TiN(100) (clean surface), C atom (bonded to 2 O and C) of intact adsorbed acetic acid, coverage 0.86 per nm² by r2SCAN ΔSCF on r2SCAN+rVV10 geometries (remark: its lab check passed, but had no case like this) -> carbon 1s electron binding energy below the Fermi level after calibration against a single experimental peak 287.74 eV
clean α-Al2O3(0001) surface, C atom (in C5H5; bonded to H and 2 C, and to Al of the surface) of reacted ZrCp(NMe2)3 (split into C6H18N3Zr (on Al and O) and C5H5 (on Al)), coverage 0.73 per nm² by PBEsol ΔSCF on r2SCAN+rVV10 geometries (remark: its lab check passed, but had no case like this; other products may be lower) -> carbon 1s ionisation energy referred to the adsorbate-free surface's vacuum level after calibration against a single measured line 288.40 eV
gaseous N,N'-diisopropylacetamidine (HiPr-amd), C atom (bonded to H, N and 2 C; C-N 1.45 Å, C-C 1.52 to 1.53 Å), isolated molecule by r2SCAN ΔSCF on r2SCAN+rVV10 geometries -> C 1s BE (vs. E_vac, one-point calibration to experiment) 290.78 eV, ΔE_B(C 1s) relative to C bound to 4 H in CH4(g) -0.06 eV, C 1s CLS in the initial-state approximation, relative to C bonded to 4 H in an isolated CH4 molecule 1.05 eV, C 1s core-level shift minus its initial-state part, relative to C bonded to 4 H in gas-phase CH4 -1.11 eV
MgO(100) (clean surface), C atom (bonded to 3 H and O) of intact adsorbed MeOH, coverage 0.71 per nm² by PBEsol ΔSCF on r2SCAN+rVV10 geometries -> carbon 1s ionisation energy referred to the adsorbate-free surface's vacuum level after calibration against a single measured line 291.29 eV
TiC(100) (clean surface) by r2SCAN ΔSCF on r2SCAN+rVV10 geometries (remark: its lab check passed, but had no case like this) -> E_B(C 1s) in the bulk (interior line, E_F = 0, calibrated to one experimental peak) 281.57 eV
non-crystalline Si3N4 functionalized with NH2 at 4.3 groups/nm² and NH at 4.3 groups/nm², C atom (bonded to H and 2 C; one of 4 alike) of intact adsorbed MgCp2, coverage 0.86 per nm² by r2SCAN ΔSCF on r2SCAN+rVV10 geometries (remark: its lab check passed, but had no case like this; one small patch, and a learned potential made the glass; the surface is metastable, as it has a lower form; partly dissociated, with a bond stretched by over 18%) -> carbon 1s ionisation energy referred to the adsorbate-free surface's vacuum level after calibration against a single measured line 287.23 eV
adsorbate-free Ru(0001), C atom (bonded to 2 H and 2 C; one of 2 alike) of intact adsorbed butanal, coverage 0.99 per nm² by RPBE ΔSCF on r2SCAN+rVV10 geometries (remark: its lab check passed, but had no case like this) -> carbon 1s electron binding energy below the Fermi level after calibration against a single experimental peak 284.72 eV
(0001)-oriented wurtzite-phase ZnO, surface-hydroxylated to 5.6 bridging OH groups/nm², C atom (in C2F3O2; bonded to 2 O and C) of the adsorbed product of the step OH* + CF3COOH → O2CCF3* + H2O, coverage 0.92 per nm² by PBEsol ΔSCF on r2SCAN+rVV10 geometries (remark: its lab check passed, but had no case like this; the slab has an unscreened polarization field; the slab's own field lowers the top's lines by roughly 0.2 eV against the substrate's; the product may have lower forms; less sure, as electrons probably drifted into a level that the hole pulls down) -> carbon 1s ionisation energy referred to the adsorbate-free surface's vacuum level after calibration against a single measured line 292.02 eV
distorted cubic TaN(100) without adsorbates, C atom (in C3H10NSi; bonded to 3 H and Si; one of 2 alike) of reacted SiMe3(NHSiMe3) (split into C3H10NSi (on Ta) and C3H9Si (on Ta)), coverage 0.65 per nm² by PBEsol ΔSCF on r2SCAN+rVV10 geometries (remark: its lab check passed, but had no case like this; the thin slab distorts; the surface is metastable, as it has a lower form; the slab is probably too thin, so it may be 0.4 eV off; other products may be lower; the hole is probably overscreened in this small cell; a charge-transfer final state, so the main line may lie higher) -> carbon 1s electron binding energy below the Fermi level after calibration against a single experimental peak 285.12 eV
NiAl(110) (clean surface), C atom (bonded to 2 H, C and S) of intact adsorbed BuSH, coverage 1.08 per nm² by RPBE ΔSCF on r2SCAN+rVV10 geometries (remark: its lab check passed, but had no case like this) -> carbon 1s electron binding energy below the Fermi level after calibration against a single experimental peak 285.21 eV
gaseous N,N'-diisopropyl-N'',N''-dimethylguanidine (Hguan), C atom (bonded to 3 H and C; C-C 1.53 Å; one of 2 alike), isolated molecule by RPBE ΔSCF on r2SCAN+rVV10 geometries -> C 1s BE (vs. E_vac, one-point calibration to experiment) 290.30 eV, ΔE_B(C 1s) relative to C bound to 4 H in CH4(g) -0.54 eV
(2×1)-reconstructed Si(100) surface with one Si–OH and one Si–H per dimer, all Si–OH on the same side of the row, C atom (in a molecule with no bond to the surface; bonded to 3 H and C) of intact adsorbed acetic acid, coverage 0.85 per nm² by HSE06 ΔSCF on r2SCAN+rVV10 geometries (remark: at best metastable, as a reacted form is lower) -> carbon 1s ionisation energy referred to the adsorbate-free surface's vacuum level after calibration against a single measured line 290.25 eV
am-SiO2 with a surface OH concentration of 4.1 per nm², C atom (in a molecule with no bond to the surface; bonded to 2 H, C and Ru) of intact adsorbed RuCpEt(CO)2, coverage 0.69 per nm² by r2SCAN ΔSCF on r2SCAN+rVV10 geometries (remark: its lab check passed, but had no case like this; one small patch, and a learned potential made the glass; the surface is metastable, as it has a lower form) -> carbon 1s ionisation energy referred to the adsorbate-free surface's vacuum level after calibration against a single measured line 288.84 eV
gaseous tetrakis(ethylmethylamido)hafnium (Hf(NEtMe)4), C atom (bonded to 3 H and C; one of 4 alike), isolated molecule by r2SCAN ΔSCF on r2SCAN+rVV10 geometries (remark: its lab check passed, but lacked some of these elements) -> C 1s BE (vs. E_vac, one-point calibration to experiment) 290.10 eV, ΔE_B(C 1s) relative to C bound to 4 H in CH4(g) -0.74 eV, C 1s CLS in the initial-state approximation, relative to C bonded to 4 H in an isolated CH4 molecule 0.11 eV, C 1s core-level shift minus its initial-state part, relative to C bonded to 4 H in gas-phase CH4 -0.85 eV
adsorbate-free Ir(111), C atom (bonded to H and C, and to 2 Ir of the surface; one of 2 alike) of intact adsorbed C2H2, coverage 0.98 per nm² by RPBE ΔSCF on r2SCAN+rVV10 geometries -> carbon 1s electron binding energy below the Fermi level after calibration against a single experimental peak 283.74 eV
RuAl(110) (clean surface), C atom (in CH3In; bonded to 3 H and In) of reacted InMe3 (split into CH3In (on Al and Ru) and 2 × CH3 (on Al and Ru)), coverage 1.00 per nm² by RPBE ΔSCF on r2SCAN+rVV10 geometries (remark: its lab check passed, but had no case like this; other products may be lower; a charge-transfer final state, so the main line may lie higher) -> carbon 1s electron binding energy below the Fermi level after calibration against a single experimental peak 283.82 eV